{"formula": "Lu2SbO2", "sg": "I4/mmm, #139", "xc": "SevenNet-0 (machine-learned potential)", "remark": "without LO-TO splitting", "maximum zone-center phonon frequency (no LO-TO splitting) [1/cm]": 455}
{"formula": "CuTaF6", "sg": "P42/mcm, #132", "xc": "PBEsol", "remark": "without LO-TO splitting", "maximum zone-center phonon frequency (no LO-TO splitting) [1/cm]": 654}
{"formula": "Nb2MoAl", "sg": "Fm-3m, #225", "xc": "HSE06", "remark": "without LO-TO splitting", "maximum zone-center phonon frequency (no LO-TO splitting) [1/cm]": 327}
{"formula": "La3In2Ga", "sg": "P-3m1, #164", "xc": "HSE06", "remark": "without LO-TO splitting", "maximum zone-center phonon frequency (no LO-TO splitting) [1/cm]": 147}
{"formula": "CuGa2S4", "sg": "P-3m1, #164", "xc": "r2SCAN+rVV10", "remark": "without LO-TO splitting", "maximum zone-center phonon frequency (no LO-TO splitting) [1/cm]": 445}
{"formula": "C2As4O4Se3", "sg": "C2/c, #15", "xc": "r2SCAN+D4", "remark": "without LO-TO splitting", "maximum zone-center phonon frequency (no LO-TO splitting) [1/cm]": 1476}
{"formula": "sodium selenate", "sg": "Cmcm, #63", "xc": "PBEsol", "remark": "without LO-TO splitting", "maximum zone-center phonon frequency (no LO-TO splitting) [1/cm]": 893}
{"formula": "Sc2CoAl", "sg": "P4/mmm, #123", "xc": "PBEsol", "remark": "without LO-TO splitting", "maximum zone-center phonon frequency (no LO-TO splitting) [1/cm]": 286}
{"formula": "C14H12N2S4", "sg": "P-1, #2", "case": "at 2 GPa", "xc": "MACE-MPA-0+D3(BJ) (machine-learned potential)", "remark": "without LO-TO splitting", "maximum zone-center phonon frequency (no LO-TO splitting) [1/cm]": 3160}
{"formula": "Sr2Ni4Mg3Zn3", "sg": "P6/mmm", "xc": "PBEsol", "remark": "without LO-TO splitting", "maximum zone-center phonon frequency (no LO-TO splitting) [1/cm]": 399}
{"formula": "C10H14O4Pt", "sg": "P-1, #2", "case": "at 2 GPa", "xc": "rVV10", "remark": "without LO-TO splitting", "maximum zone-center phonon frequency (no LO-TO splitting) [1/cm]": 3133}
{"formula": "Nb2Ru5Ir", "sg": "Pmmm, #47", "xc": "PET-OMat-S (machine-learned potential)", "remark": "without LO-TO splitting", "maximum zone-center phonon frequency (no LO-TO splitting) [1/cm]": 193}
{"formula": "C4H5N3Se", "sg": "P-1", "xc": "rVV10", "remark": "without LO-TO splitting", "maximum zone-center phonon frequency (no LO-TO splitting) [1/cm]": 3148}
{"formula": "CrAg3", "sg": "Pm-3m, #221", "xc": "PET-OMat-S (machine-learned potential)", "remark": "without LO-TO splitting", "maximum zone-center phonon frequency (no LO-TO splitting) [1/cm]": 178}
{"formula": "Ag3NbS2Se2", "sg": "Cmm2, #35", "xc": "r²SCAN", "remark": "without LO-TO splitting", "maximum zone-center phonon frequency (no LO-TO splitting) [1/cm]": 388}
{"formula": "Li7Cu", "sg": "Cmmm, #65", "xc": "r²SCAN", "remark": "without LO-TO splitting", "maximum zone-center phonon frequency (no LO-TO splitting) [1/cm]": 352}